| compound | case | functional | remark | isotropic component of the ¹⁷O hyperfine tensor [MHz] | smallest-magnitude principal value of the ¹⁷O hyperfine tensor [MHz] | principal value of A(¹⁷O) with the second-largest magnitude [MHz] | oxygen-17 principal hyperfine parameter A of largest magnitude [MHz] |
|---|---|---|---|---|---|---|---|
| amorphous oxide with a metal composition of In:Ga:Zn = 1:3:2 | O atom (neighbours Ga at 1.82 Å (which has 3 O), Ga at 1.86 Å (4 O), Zn at 1.90 Å (4 O); 3.04 Å from the defect) at an O vacancy (charge +1; the missing O was bonded to 2 Ga and 1 Zn; nearest metals Ga at 1.9 Å, Ga at 1.9 Å, Zn at 2.8 Å, Ga at 3.2 Å and Ga at 3.3 Å) | LAK on r2SCAN geometries | not checked against measurements; a learned potential made the glass; this form is never the stable one in HSE06 | -32.1 | -20.0 | -20.1 | -56.1 |
| amorphous oxide with a metal composition of In:Ga:Zn = 3:1:2 | O atom (neighbours Zn at 1.92 Å (which has 4 O), Zn at 2.07 Å (5 O), In at 2.15 Å (5 O), In at 2.24 Å (6 O); 2.36 Å from the defect) with the most spin in its sphere at interstitial H (charge 0; as H on metal; nearest metals Zn at 1.7 Å, In at 1.9 Å, In at 2.8 Å, Zn at 2.9 Å and Zn at 3.0 Å) | HSE06 on r2SCAN geometries | a learned potential made the glass; the structure isn't a minimum in HSE06; this form is never the stable one in HSE06 | -13.1 | 22.7 | 23.4 | -85.4 |
| amorphous oxide with a metal composition of In:Ga:Zn = 1:2:1 | O atom (neighbours In at 2.15 Å (which has 5 O), In at 2.17 Å (5 O), In at 2.18 Å (5 O), In at 2.19 Å (6 O); 2.79 Å from the defect) at an O vacancy (charge +1; the missing O was bonded to 2 In, 1 Ga and 1 Zn; nearest metals Zn at 2.1 Å, In at 2.2 Å, In at 2.3 Å, Ga at 2.5 Å and In at 3.3 Å) | DFT (r2SCAN) | not checked against measurements; a learned potential made the glass; this form is never the stable one in HSE06 | -61.5 | -53.6 | -54.2 | -76.8 |
| amorphous oxide with a metal composition of In:Ga:Zn = 1:4:1 | O atom (neighbours Ga at 1.87 Å (which has 4 O), Ga at 1.90 Å (3 O), In at 2.17 Å (6 O); 3.35 Å from the defect) at an O vacancy holding one H (charge 0; as H on metal; the missing O was bonded to 2 Ga and 1 Zn; nearest metals Ga at 1.7 Å, Ga at 2.0 Å, Zn at 2.2 Å, Ga at 3.3 Å and Ga at 3.3 Å) | HSE06 on r2SCAN geometries | not checked against measurements; a learned potential made the glass; it may ionize in a larger cell; this form is never the stable one in HSE06 | -101 | -88.0 | -89.0 | -128 |